With r2SCAN+rVV10, we obtain for SiH2Cl2 on GaN(0001) with 75% of the top-layer Ga atoms bonded to H (adsorbed without dissociation, 0.95/nm²) (remark: the slab has an unscreened polarization field; at best metastable, as a reacted form is lower in r2SCAN+rVV10; a bond of the surface opens) a shortest bond from adsorbate Cl to surface Ga of 2.63 Å, a largest change in silicon-chlorine bond length on adsorption of 0.046 Å and a largest change in silicon-hydrogen bond length on adsorption of 0.025 Å. Calculations on an O atom (bonded to 2 Ga and 1 Zn; to 1 In, 2 Ga and 1 Zn without the defect; 3.04 Å from the defect) at interstitial H (charge +1; as a hydroxyl; nearest metals Zn at 2.2 Å, Zn at 2.4 Å, In at 2.6 Å, Zn at 2.6 Å and Ga at 2.9 Å) in amorphous InGaZnO_x (In/Ga/Zn molar ratio 1/3/2) with HSE06 on r2SCAN geometries (remark: such values missed their lab check; a learned potential made the glass) yield a ¹⁷O C_Q of 3.94 MHz. With r2SCAN+rVV10, we obtain for the reaction Si-C + CH3OH → Si-OCH3 + H-C of one molecule with one Si-C bond in H-free a-SiO_xC_y with 9 at.% C (cell composition Si42C10O64) (for a single 1.97 Å bond picked because its product lies low, with 3 O and 1 C on the attacked Si and 4 Si on the leaving C, at 100°, 110° and 111° to the bond) (remark: this method missed its lab check on reaction energies; the glass is a bond-switching model) an E(product) − E(empty glass) − E(free molecule) of -2.76 eV. With DFT (r2SCAN), we obtain for an O atom (bonded to 4 In; 3.80 Å from the defect) at interstitial H (charge -1; as a hydroxyl; nearest metals Ga at 2.3 Å, In at 2.4 Å, In at 2.5 Å, In at 2.7 Å and In at 2.8 Å) in amorphous In-Ga oxide (In:Ga = 2:1) (remark: not checked against measurements; a learned potential made the glass; it may ionize in a larger cell; metals trap two of the electrons, and in HSE06 such forms are almost never as stable as charge +1; without the cell's charged background, about 0.2 eV higher per unit of positive charge; with the core hole its sign may differ) an initial-state chemical shift of the O 1s binding energy from its mean in the defect-free film of 0.27 eV and an initial-state chemical shift of the O 1s XPS binding energy from the same atom's defect-free value of 0.14 eV. With PBEsol on r2SCAN+rVV10 geometries, we obtain for perovskite BaTiO3 doped with Bi and K on the Ba site (1 and 1 per 8 formula units, respectively) (lowest-energy configuration found, zero stress, space group Cm, pseudocubic axes with a ≤ b ≤ c) (remark: not checked against measurements; functionals give different space groups) an average a-axis dynamical effective charge of oxygen of -3.14 e, a mean Born charge of oxygen in the b direction of -3.14 e and a mean Z*_cc(O) of -2.69 e. With r2SCAN + one-dimensional multiphonon theory with HSE06 coupling, we obtain for a C atom occupying an O lattice site (CO) in polar orthorhombic hafnium oxide [Pca21] (O site with Hf coordination number 3 and average bond distance 2.10 Å, supercell moment 1 μB for charge +1, 0 μB for charge 0, metastable atomic arrangement for charge +1) (remark: from an extrapolated curve; depends on where the coupling is taken; such values missed their lab check badly, and real capture can be far faster) a hole capture cross-section σ_p at 300 K via direct multiphonon emission, defect charge q = 0 before capture of 1.2e-18 cm². With DFT (r2SCAN), we obtain for C on O's site in monoclinic ZrO2 [P21/c] (on the O site with 3 Zr neighbours at a mean 2.09 Å, net spin 1 μB at charge +3 and 2 μB at charge +2) (remark: it has rearranged away from the named sites; one charge is never the lowest (negative U); the spin is unsure; one vibration describes it poorly; from an extrapolated curve; such barriers missed their lab check, and real ones can be far lower) a ΔE_b for electron capture, q = +3 (classical, from potential energy curves along the configuration coordinate) of 0.36 eV and an E_b (Marcus), electron capture, q = +3 of 0.04 eV. With transition-state theory on r2SCAN+rVV10, we obtain for the reaction Al-O + H2 → Al-H + H-O of one molecule with one Al-O bond in amorphous Al2SiO5 (at one 1.87 Å bond picked as typical, with the attacked Al bonded to 5 O, and the leaving O to 4 Al at angles of 84°, 123° and 138° to the bond) (remark: not checked against measurements; a learned potential made the glass; no tunnelling or back reaction) a lg A at 25 °C (prefactor A in s⁻¹, incl. ZPVE contribution) of 11.6, a lg A at 400 °C (prefactor A in s⁻¹, incl. ZPVE contribution) of 12.0 and a lg A at 900 °C (prefactor A in s⁻¹, incl. ZPVE contribution) of 12.0.